Formula  Space group  System  Functional  Result
Al4Fe5Si  P4/mmm  spin-unpolarized  DFT-r2SCAN  ρ_calc 6.16 g/cc; E_coh 4.37 eV atom⁻¹; DOS at EF 1.158 per eV per atom
As3Mg2PSn2  C2  -  r2SCAN+rVV10  ρ_calc 4.21 g/cc; decomposition energy ΔEd (compound minus competing phases) 2 meV per atom; E_coh 3.31 eV atom⁻¹
CoNiY  Imma  -  DFT-r2SCAN  ρ_calc 7.46 g/cc; decomposition energy ΔEd (compound minus competing phases) 60 meV per atom; E_coh 4.71 eV atom⁻¹; DOS at EF 0.71 per eV per atom
B3Ir2  P6_3/mmc  -  DFT-r2SCAN  ρ_calc 13.63 g/cc; decomposition energy ΔEd (compound minus competing phases) 64 meV per atom; E_coh 6.71 eV atom⁻¹; DOS at EF 0.21 per eV per atom
CaRh5P3  Cmcm  -  DFT-r2SCAN  ρ_calc 7.64 g/cc; decomposition energy ΔEd (compound minus competing phases) 152 meV per atom; E_coh 5.22 eV atom⁻¹; DOS at EF 0.32 per eV per atom
Sr2CrTaO6  Fm-3m  -  r2SCAN+U  ρ_calc 6.80 g/cc; decomposition energy ΔEd (compound minus competing phases) -61 meV per atom
CS3Sc4  I4/mmm  -  DFT-r2SCAN  ρ_calc 3.59 g/cc; decomposition energy ΔEd (compound minus competing phases) 75 meV per atom; DOS at EF 0.36 per eV per atom
B4Ru  Pmmn  -  DFT-r2SCAN  ρ_calc 5.93 g/cc; decomposition energy ΔEd (compound minus competing phases) 98 meV per atom; E_coh 6.28 eV atom⁻¹; DOS at EF 0.05 per eV per atom
NTi2Zn MAX phase  -  -  DFT-r2SCAN  ρ_calc 5.55 g/cc; decomposition energy ΔEd (compound minus competing phases) 38 meV per atom; DOS at EF 0.49 per eV per atom
Mg5Sn2Sr  Immm  -  DFT-r2SCAN  ρ_calc 3.50 g/cc; decomposition energy ΔEd (compound minus competing phases) 47 meV per atom; E_coh 2.41 eV atom⁻¹; DOS at EF 0.28 per eV per atom
Co2PdV  R-3m  -  DFT-r2SCAN  ρ_calc 9.28 g/cc; decomposition energy ΔEd (compound minus competing phases) 85 meV per atom; E_coh 4.63 eV atom⁻¹; DOS at EF 0.58 per eV per atom
Ca2BiF  Cmcm  -  r2SCAN+rVV10  ρ_calc 5.16 g/cc; decomposition energy ΔEd (compound minus competing phases) 8 meV per atom; E_coh 4.24 eV atom⁻¹
AsSe2  P2_1  -  r2SCAN+rVV10  ρ_calc 5.03 g/cc; decomposition energy ΔEd (compound minus competing phases) 21 meV per atom; E_coh 2.91 eV atom⁻¹
Cr4MnS8Zn  F-43m  -  DFT-r2SCAN  ρ_calc 3.83 g/cc; E_coh 4.11 eV atom⁻¹
BiLa3O6  P2_1/m  -  DFT-r2SCAN  ρ_calc 7.39 g/cc; E_coh 6.18 eV atom⁻¹
CoEuGe3  I4mm  -  DFT-r2SCAN  ρ_calc 7.88 g/cc; decomposition energy ΔEd (compound minus competing phases) -40 meV per atom; E_coh 4.16 eV atom⁻¹; DOS at EF 0.52 per eV per atom